Calculated properties

At the DFT-r2SCAN level, a Ga atom (bonded to 5 O; 3.39 Å from the defect) (the lower in coupling of 2 such) at interstitial H (charge +1; as a hydroxyl; nearest metals Ga at 2.5 Å, Zn at 2.7 Å, In at 2.8 Å, Ga at 3.4 Å and Ga at 3.4 Å) in a-InGaZnO (In:Ga:Zn = 1:3:2) (remark: such values missed their lab check; a learned potential made the glass) shows a NQCC C_Q for Ga-71 of -18.6 MHz and an asymmetry parameter η of the electric field gradient tensor of 0.50. According to RPBE ΔSCF on r2SCAN+rVV10 geometries, a surface Ti atom (bonded to 5 N, and to Cl of the adsorbate; level with the adsorbate-free surface's top heavy atom; one of 2 alike) beside intact adsorbed MoO2Cl2 on bare TiN(100) (coverage 0.86 per nm²) (remark: its lab check passed, but had no case like this; its calibration, in a metal, may not carry over) has a Ti 2p3/2 binding energy (referenced to the Fermi level, calibrated to one measured line) of 455.03 eV. At the HSE06-D3(BJ)//r2SCAN+rVV10 level, the reaction Ga(OH)3* → Ga vacancy + Ga(OH)3(g) at a top Ga atom (originally bonded to 3 F and 2 O) on fluorine-passivated β-Ga2O3(010) with 11.6 fluorine atoms per nm² (1.37 nm² cell) (remark: not checked against measurements; a state may be metastable; the surface is metastable, as it has a lower form) shows an E_des(etch product) of 5.10 eV. According to ωB97M-V//ωB97X-D3(BJ), the electron-induced loss of a singly charged fluorine cation from gas-phase SiFCl3 leaving neutral SiCl3 and 2 free electrons (remark: not checked against measurements) has a reaction threshold energy from thermochemistry at 0 K of 24.06 eV. At the r2SCAN+rVV10 level, the reaction TiCl3* → TiCl2* + Cl* (further dissociation; following TiCl4 → TiCl3* + Cl*; the grafted Ti is bonded to three Ru of the surface) on clean (0001) surface of Ru (1.01 nm² cell) (remark: not checked against measurements) shows a reaction energy ΔE of -0.45 eV and a reaction energy to the product, at the best site found of -0.56 eV. According to DFT-r2SCAN, a Zn atom (bonded to 4 O at 1.95 to 2.05 Å) in amorphous In-Zn mixed oxide with a molar In-to-Zn ratio of 1:1 (defect-free, quenched sample 2) (remark: such values missed their lab check; a learned potential made the glass) has a ⁶⁷Zn quadrupole coupling constant (C_Q) of 26.6 MHz and an asymmetry parameter η of the electric field gradient tensor of 0.47. At the scalar-relativistic r2SCAN level, an isolated system of one neutral helium atom and one neutral fluorine atom (lowest electronic state found, relative to the separate atoms) (remark: not checked against measurements) shows a pair potential V(r) at r = 1.2 Å of 2.136 eV, a pair potential V(r) at r = 1.3 Å of 1.375 eV, a pair potential V(r) at r = 1.4 Å of 0.881 eV, a pair potential V(r) at r = 1.5 Å of 0.561 eV, a pair potential V(r) at r = 1.6 Å of 0.354 eV and a pair potential V(r) at r = 1.8 Å of 0.135 eV. According to r2SCAN ΔSCF on r2SCAN+rVV10 geometries, a surface O atom (bonded to 2 Al, and to B of the adsorbate; 0.1 Å above the adsorbate-free surface's top heavy atom; one of 2 alike) beside the adsorbed product of the step O-H* + O-BCl2* → (O)2BCl* + HCl (earlier: BCl3 binds at O-H and loses Cl as HCl) on hydroxylated (0001) surface of α-Al2O3 with a bridging OH density of 15.3 nm⁻² (coverage 0.73 per nm²) (remark: its lab check passed, but had no case like this; the product may have lower forms) has a binding energy E_b of the oxygen 1s level with respect to the vacuum level of the surface without adsorbates (calibrated to one measured line) of 535.49 eV, a ΔBE(O 1s) vs. the substrate peak of 1.25 eV, an initial-state contribution to the O 1s core-level shift relative to the substrate peak of 0.77 eV and a final-state contribution to the O 1s core-level shift relative to the substrate peak of 0.48 eV. According to r2SCAN+rVV10, the etch step (*NH)2(*O)SiF + HF(g) + H2O(g) → (*NH)2SiF2 + *OH + H2O(g) (HF breaking the Si-O back bond, with H2O as the proton's relay) on a-Si2N2O with coverages of 1.7 nm⁻² for NH2, 3.4 nm⁻² for OH and 3.4 nm⁻² for NH (at the Si that starts bonded to F at 1.59, O at 1.64, N at 1.69 and N at 1.71 Å, whose 1.64 Å bond breaks, 1.18 nm² cell) (remark: one patch of a glass that a learned potential made; one site of one small amorphous model; the surface is metastable, as it has a lower form) has an E_HOMO − E_vac of the slab before reaction of -5.53 eV, a slab conduction band minimum (CBM) including surface states, relative to vacuum, before reaction of -1.09 eV, a change in outward dipole moment per cell from the initial surface to the transition state of -0.01 e Å and a net charge on the reacting Si atom at the transition state from Hirshfeld population analysis of 0.49 e. According to RPBE ΔSCF on r2SCAN+rVV10 geometries, a C atom (bonded to 3 H and N; one of 6 alike) of intact adsorbed HfCp(NMe2)3 on clean Si-Co-Si trilayer-terminated CoSi2(111) (coverage 0.91 per nm²) (remark: not checked against measurements) has a C 1s core-level shift relative to C bonded to 3 H and N in gas-phase HfCp(NMe2)3, with the work function of the adsorbate-free surface added of 0.00 eV. At the DFT-r2SCAN level, the 13 O atoms (those within 4 Å of the defect) at an O vacancy (charge +2; the missing O was bonded to 2 In and 2 Zn; nearest metals In at 2.0 Å, Zn at 2.4 Å, In at 2.7 Å, Zn at 2.8 Å and In at 3.4 Å) in amorphous In-Ga-Zn oxide (In:Ga:Zn = 4:1:1) (remark: not checked against measurements; a learned potential made the glass; includes a lasting rearrangement of the glass; without the cell's charged background, about 0.2 eV higher per unit of positive charge) shows an average initial-state O 1s core-level binding energy shift relative to the same atoms in the defect-free structure of 0.21 eV. According to PBE0-D3(BJ)/SMD//B3LYP-D4, the cleavage of the Si–Br bond by water, assisted by HF, in the Si(SiH3)3–Br cluster model of halogen-etched silicon in aqueous solution (3 further explicit waters, etchant at 1 mol/L, associative path) (remark: this method missed its lab check; in ωB97M-V/SMD it lies below a neighboring minimum, so is no barrier from that side) has a Gibbs free energy ΔG at 25 °C of the second transition state, involving cleavage of the Si–Br bond and 2 hydrogen transfers, referenced to infinitely separated reactants of 26.3 kJ/mol. At the PBEsol on r2SCAN+rVV10 geometries level, TiO2 in its rutile form ((101) film at +3% biaxial strain, space group P1, the ideal rutile cell's axes) (remark: this method missed its lab check) shows an ε_∞,aa of 6.67, a bb component of the electronic dielectric tensor of 6.75 and an electronic (ion-clamped) permittivity along c of 8.55. According to r2SCAN+rVV10, a Pca2_1 ZrO2 (010) slab in vacuum (6 cation layers) (polar axis c, with 1 × (O replaced by NH) on each face per 27 Å² cell) (remark: not checked against measurements) has a polar displacement in the middle of the film as a fraction of the bulk value, along the bulk displacement direction of 90 %, a magnitude of the in-plane relative cation–anion displacement in the middle of the slab of 0.267 Å and an absolute value of the out-of-plane polar displacement u_OOP (cations relative to anions, slab centre) of 0.000 Å. According to DFT-HSE06, F on O's site in amorphous Ga-Zn oxide (Ga:Zn = 1:2) (at an O site originally bonded to Ga at 1.86 Å, Ga at 1.87 Å, Zn at 2.00 Å) (remark: a learned potential made the glass; not checked against measurements; one site in one model; includes a lasting rearrangement of the glass) has a (+/-) defect level below the bottom of the conduction band of -0.37 eV. At the PBE0-D3(BJ)//ωB97X-D3(BJ) level, gaseous CoO2⁻ (quintet, anion of: cobalt dioxide) (remark: the triplet is spin-contaminated, so the true gap may differ much) shows a triplet–quintet electronic energy gap, E(triplet) − E(quintet) of 0.46 eV.